{"formula": "ZnGePAs", "sg": "Cc", "xc": "HSE06", "minimum interatomic distance [Å]": 2.341}
{"formula": "Hg4Cd2S5Te", "sg": "P3", "xc": "PET-OMat-S (machine-learned potential)", "enthalpy of formation [eV/atom]": -0.28}
{"formula": "PtZrS3Te", "sg": "P3m1", "xc": "N12", "calculated HOMO-LUMO gap [eV]": 0.098}
{"formula": "Sn3S4Se2", "sg": "C2/m", "xc": "GLLB-SC", "hole eff. mass (directional harmonic avg.) [m0]": 0.501}
{"formula": "IrB", "case": "(100) film, about 8 Å thick, with Co for the outermost Ir", "xc": "PBEsol+DMFT", "calculated band-gap energy [eV]": 0.00}
{"formula": "PdRbCsSe2(1 0 0) surface", "sg": "Imm2", "case": "3.8 Å film", "xc": "HSE06", "calculated band-gap energy [eV]": 1.28}
{"formula": "RhMg2Sr", "sg": "R3m", "case": "Zn_Mg center (site 1 of 2), 1 in 16", "xc": "PBEsol", "energy of substitution [eV]": -0.32}
{"formula": "Bi9La2Ca", "sg": "P4/mmm", "case": "B_i^{0} center, 24-atom cell, from the pure elements", "xc": "PET-OMAD-S (machine-learned potential)", "remark": "doubtful: it relaxed to a cell whose proportions differ from the given one's by over 8%", "defect formation energy [eV]": 2.27}
{"formula": "Co4Mo3NbSi4", "sg": "Pm", "xc": "PET-OMat-S (machine-learned potential)", "vt (polycrystal) [km/s]": 3.888, "Debye temperature ΘD from the average sound velocity [K]": 550.9}
{"formula": "YAlO3", "case": "(010) film, about 11 Å thick (on the ordered crystal's own axes)", "xc": "HISS", "calculated band-gap energy [eV]": 6.11}
{"formula": "SnSeTe(1 0 0) surface", "sg": "C2/m", "case": "11.6 Å film", "xc": "PBEsol", "mean distance to the closest neighbouring atom [Å]": 2.805, "film thickness (nucleus to nucleus) [Å]": 9.230, "minimum interatomic distance [Å]": 2.715}
{"formula": "AlKFr2Cl6(1 1 0) surface", "sg": "Fm-3m", "case": "15.0 Å film", "xc": "PBEsol", "ionization potential [eV]": 6.29}
{"formula": "Nb2CSb(11-20) surface", "sg": "R-3m", "case": "6.5 Å film", "xc": "PBEsol", "near-Fermi-level density of states (DOS, window half-width ≈ 0.2 eV) [states/eV per atom]": 0.889}
{"formula": "Y2PtAg", "sg": "P4/mmm", "xc": "HSE06", "remark": "doubtful: it includes the strain energy of another functional's geometry", "enthalpy of formation [eV/atom]": -0.86}
{"formula": "ZnPdLa2As2O2", "sg": "P-4m2", "xc": "vdW-DF3-opt2", "near-Fermi-level density of states (DOS, window half-width ≈ 0.4 eV) [states/eV per atom]": 0.401}
{"formula": "Au3In", "sg": "Pm-3m", "case": "neutral In-on-Au antisite, 32-atom cell, Au-rich", "xc": "PET-MAD-S 1.6 (machine-learned potential)", "defect formation energy [eV]": 0.59}